Calculated properties

Crystal  Symmetry  System  Theory  Result
monoclinic intermetallic Fe3Ir5CoNi  Pm  -  PBEsol+DMFT  largest lasting moment of a d shell in the paramagnet 1.275 μB; largest instantaneous moment of a d shell 2.161 μB; mass enhancement of the quasiparticles 2.010
hexagonal FeWP2 (iron tungsten phosphide)  P-6m2  -  PBEsol+DMFT  largest lasting moment of a d shell in the paramagnet 0.355 μB; largest instantaneous moment of a d shell 1.675 μB; mass enhancement of the quasiparticles 1.277
tetragonal intermetallic Co6LiZnGa4  I4/mmm  -  PBEsol+DMFT  largest lasting moment of a d shell in the paramagnet 0.218 μB; largest instantaneous moment of a d shell 1.379 μB; mass enhancement of the quasiparticles 1.542
rhombohedral K2MnGeF6  R-3  biaxial ε∥ = +1%, (0001) plane  PBEsol+DMFT  largest lasting moment of a d shell in the paramagnet 4.910 μB; largest instantaneous moment of a d shell 4.918 μB
monoclinic intermetallic RhCo6  C2/m  biaxial ε∥ = +0.5%, (001) plane  PBEsol+DMFT  largest lasting moment of a d shell in the paramagnet 0.887 μB; largest instantaneous moment of a d shell 1.672 μB; mass enhancement of the quasiparticles 2.404
Ti4IrCo  P4/mmm  +3.6% shear strain between [100] and [001]  PBEsol+DMFT  largest lasting moment of a d shell in the paramagnet 0.249 μB; largest instantaneous moment of a d shell 1.647 μB; mass enhancement of the quasiparticles 1.266
tetragonal Mn2CoInN (manganese cobalt indium nitride)  P4/mmm  biaxial ε∥ = +2%, (001) plane  PBEsol+DMFT  largest lasting moment of a d shell in the paramagnet 2.449 μB; largest instantaneous moment of a d shell 2.924 μB
tetragonal Ba3SrNi2Bi2O12  P-4m2  -  PBEsol+DMFT  largest lasting moment of a d shell in the paramagnet 0.233 μB; largest instantaneous moment of a d shell 1.264 μB; mass enhancement of the quasiparticles 1.427